DFT results

| Compound | Case | Method | Remark | Isotropic ¹⁷O HFCC [MHz] | ¹⁷O anisotropic hfi parameter (A∥ − a)/2 [MHz] |
|---|---|---|---|---|---|
| low quartz (silicon dioxide) | missing oxygen atom, charge -1, spin 1/2, about C1 symmetry, nucleus: O with 2 Si at 1.60 to 1.70 Å, 3.8 Å from the atom with the most spin | r2SCAN on HSE06 geometries | a lower, rearranged state exists; in a test radical the isotropic part was over 25% off the all-electron value | -69.4 | -12.6 |
| ferroelectric orthorhombic hafnia | hafnium-site silicon, charge -1, spin 1/2, about C1 symmetry, nucleus: O with 1 Si at 1.68 Å and 2 Hf at 2.17 to 2.22 Å, 1.68 Å from the atom with the most spin | r2SCAN on HSE06 geometries | the electron may be partly the host's own; in a test radical the isotropic part was over 25% off the all-electron value | -69.5 | -10.5 |